First-principles data

Calculations on AgW [No. 65] with PBE yield a density of states within about 0.2 eV of the Fermi level of 0.693 states/eV per atom and a mean Fermi velocity of 5.621 10⁵ m/s.
With PBE, we obtain for cubic perovskite WLiO3 [No. 221] (remark: doubtful) a density of states within about 0.2 eV of the Fermi level of 0.196 states/eV per atom.